Computed values

According to PBEsol on HSE06 geometries, an indium-on-hafnium substitution next to an interstitial lithium atom in monoclinic HfO2 (charge +1, spin 1/2, about C1 symmetry, nucleus: O with 3 Hf at 2.04 to 2.12 Å, 2.78 Å from the atom with the most spin) has an isotropic part of the ¹⁷O hyperfine tensor of -3.22 MHz, an axial component of the ¹⁷O hyperfine tensor, (A∥ − A_iso)/2 of -8.52 MHz, a ¹⁷O nuclear quadrupole coupling e²Qq/h of 0.83 MHz and a spin-up minus spin-down electron count in the atom's Voronoi cell of 0.053 electrons.
At the r²SCAN on HSE06 geometries level, As on Si's site next to Ga on Si's site in alpha-quartz SiO2 (space group P3221) (charge +1, spin 1/2, about C1 symmetry, nucleus: O with 1 Si at 1.60 Å and 1 Ga at 1.75 Å, 3.01 Å from the atom with the most spin) (remark: HSE06, which gave the structure, may spread the hole too far; in a test radical the isotropic part was over 25% off the all-electron value) shows an isotropic part of the ¹⁷O hyperfine tensor of -3.29 MHz and an axial component of the ¹⁷O hyperfine tensor, (A∥ − A_iso)/2 of -8.54 MHz.